Calculated properties

BaSrPt2O6 (Amm2) / DFT-r2SCAN (remark: doubtful) / static permittivity: 13.0
La₂Rh₃Ge (R3̄m), in the unit cell of Y₂Rh₃Ge / DFT-r2SCAN / density of states within about 0.2 eV of the Fermi level: 0.451 states/eV per atom / Drude plasma energy (mean over directions): 4.573 eV / Drude plasma energy (in the basal plane): 4.049 eV / Drude plasma energy (along c): 5.472 eV / resistivity times mean free path, ρλ (mean over directions): 13.54 10⁻¹⁶ Ω m² / resistivity times mean free path, ρλ (in the basal plane): 16.25 10⁻¹⁶ Ω m²
PbZnS₂ (Pmn2₁) / DFT (LDA) / bulk modulus: 28 GPa
RuW₃CN₃ (P6̄m2), in the unit cell of NbW₃CN₃ / DFT-r2SCAN / density of states within about 0.2 eV of the Fermi level: 0.587 states/eV per atom
PdSbAs (Pmn21) / r2SCAN-L / density of states within about 0.2 eV of the Fermi level: 0.408 states/eV per atom
AlBN₂ (Pm), +1.2% (100) biaxial strain / DD-PBE0 / computed band gap: 3.13 eV
Ga₇As₆Sb (I4̄m2) / DFT-HSE06 / computed band gap: 1.03 eV
CoNi₂Ga₃ (P4/mmm), pressurized to 2 GPa / OFR2 / volume: 11.5 Å³/atom